Computed values

Ru3Nb2Y (P4/mmm) by PET-OMAD-S (machine-learned potential) => heat of formation -0.30 eV atom⁻¹